Simulation summary

* 4H-silicon carbide, oxygen at the carbon position neighboring titanium at the silicon position, 4H polytype, charge -1, spin 1/2, on the hexagonal site of C and the quasi-cubic site of Si, about Cs symmetry, nucleus: Si with 3 C at 1.88 to 1.93 Å and 1 Ti at 2.61 Å, 2.61 Å from the atom with the most spin: HSE Voronoi spin population of the atom 0.002 electrons, spin-up minus spin-down s occupation in the atom's PAW sphere -0.008 electrons, PAW-sphere p spin population of the atom -0.014 electrons, atomic d spin population ρ$_{d}$ (PAW sphere) 0.006 electrons
* baddeleyite-type hafnia, silicon at the hafnium position neighboring tungsten at the hafnium position, charge -1, spin 1/2, about C1 symmetry, nucleus: W with 7 O at 2.04 to 2.18 Å, part of the defect and with the most spin: PBEsol on HSE06 geometries (remark: may be spin-contaminated) Voronoi spin population of the atom 1.337 electrons
* monoclinic zirconium dioxide, silicon at the zirconium position neighboring yttrium at the zirconium position, charge 0, spin 1/2, about C1 symmetry, nucleus: Y with 7 O at 2.14 to 2.39 Å, part of the defect, 4.01 Å from the atom with the most spin: HSE (remark: a lower, rearranged state exists) Voronoi spin population of the atom 0.000 electrons
* zircon-type hafnium orthosilicate, lanthanum at the hafnium position, charge 0, spin 1/2, about C1 symmetry, nucleus: La with 8 O at 2.30 to 2.48 Å, part of the defect, 4.85 Å from the atom with the most spin: PBEsol on HSE06 geometries (remark: the defect's images may have set the spin's place) Voronoi spin population of the atom 0.007 electrons
* cubic diamond (carbon), substitutional molybdenum atom, charge 0, spin 1, about Td symmetry, nucleus: C with 4 C at 1.54 to 1.56 Å, 2.96 Å from the atom with the most spin, mean of 12 alike: r2SCAN on HSE06 geometries Voronoi spin population of the atom 0.002 electrons
* beta-silicon nitride, rhodium at an interstitial site, charge +1, spin 1, about S6 symmetry, nucleus: Si with 4 N at 1.71 to 1.76 Å, 2.81 Å from the atom with the most spin, mean of 6 alike: HSE Voronoi spin population of the atom -0.003 electrons, PAW-sphere p spin population of the atom -0.001 electrons
* ordered Hf$_{0.5}$Zr$_{0.5}$O$_{2}$ (space group #7), scandium at the hafnium position neighboring strontium at the hafnium position, polar orthorhombic phase, Hf and Zr in alternate (001) planes, charge 0, spin 1/2, about C1 symmetry, nucleus: Sc with 7 O at 2.02 to 2.27 Å, part of the defect, 3.75 Å from the atom with the most spin: r2SCAN on HSE06 geometries (remark: a lower, rearranged state exists) Voronoi spin population of the atom 0.000 electrons
* rutile stannic oxide, cadmium at the tin position, charge -1, spin 1/2, about C2h symmetry, nucleus: Cd with 6 O at 2.15 to 2.23 Å, part of the defect, 2.15 Å from the atom with the most spin: HSE Voronoi spin population of the atom 0.144 electrons, spin-up minus spin-down s occupation in the atom's PAW sphere -0.018 electrons, PAW-sphere p spin population of the atom -0.019 electrons, atomic d spin population ρ$_{d}$ (PAW sphere) 0.172 electrons
* zinc-blende GaP (space group F-43m), Ga on P's site, charge +1, spin 3/2, about Td symmetry, nucleus: Ga with 4 P at 2.35 to 2.37 Å, 5.97 Å from the atom with the most spin, mean of 12 alike: PBEsol on HSE06 geometries (remark: the ground state is unsure) Voronoi spin population of the atom 0.018 electrons
* zinc-blende indium(III) phosphide (space group #216), carbon at the phosphorus position neighboring a phosphorus-on-indium antisite, charge 0, spin 1/2, about Cs symmetry, nucleus: P with 1 P at 2.37 Å and 3 In at 2.60 to 2.67 Å, 3.8 Å from the atom with the most spin, mean of 2 alike: DD-PBE0 on HSE06 geometries Voronoi spin population of the atom 0.083 electrons
* α-Al2O3 (space group R-3c), La on Al's site next to Zr on Al's site, charge 0, spin 1/2, about C3 symmetry, nucleus: Zr with 6 O at 2.08 to 2.13 Å, part of the defect and with the most spin: r2SCAN on HSE06 geometries Voronoi spin population of the atom 0.589 electrons
* low quartz (silicon dioxide), lead at the silicon position, charge -1, spin 1/2, about C1 symmetry, nucleus: Pb with 4 O at 2.10 to 2.18 Å, part of the defect and with the most spin: DD-PBE0 on HSE06 geometries Voronoi spin population of the atom 0.346 electrons
* ZB gallium(III) arsenide, titanium at an interstitial site, charge +1, spin 3/2, about Td symmetry, nucleus: Ga with 4 As at 2.39 to 2.53 Å and 1 Ti at 2.63 Å, 2.63 Å from the atom with the most spin, mean of 4 alike: r2SCAN on HSE06 geometries Voronoi spin population of the atom 0.053 electrons
* diamond cubic silicon (space group #227), substitutional gold atom neighboring lithium at an interstitial site, charge -1, spin 1/2, about C1 symmetry, nucleus: Si with 3 Si at 2.34 to 2.37 Å, 1 Au at 2.44 Å and 1 Li at 2.71 Å, with the most spin: PBEsol on HSE06 geometries Voronoi spin population of the atom 0.189 electrons
* tetragonal STO (space group #140), technetium at the titanium position, charge 0, spin 3/2, about C1 symmetry, nucleus: Tc with 6 O at 1.97 to 2.00 Å, part of the defect and with the most spin: DD-PBE0 on HSE06 geometries (remark: some of the distortion may be the host's own) Voronoi spin population of the atom 2.147 electrons
* wurtzite AlN (space group P63mc), Ta on Al's site, charge -1, spin 3/2, about Cs symmetry, nucleus: Ta with 5 N at 2.08 to 2.79 Å, part of the defect and with the most spin: PBEsol on HSE06 geometries (remark: sensitive to the k-mesh) Voronoi spin population of the atom 1.476 electrons